First-principles data

the Al-doped Σ13 (510)[001] symmetric tilt GB in fcc Cu (substituting for Cu, 3.07 solute atoms per nm²) was studied in LAK + Landauer transport (remark: the same calculation in r2SCAN missed its lab check on pure metals' clean boundaries; may not be converged), where its solute-induced increase in specific grain boundary resistance equals 0.060 fΩ m², its area-specific resistance equals 0.176 fΩ m², its R̄ equals 16.5 % and its Landauer conductance divided by cross-sectional area equals 0.9402 ×10¹⁵ S/m².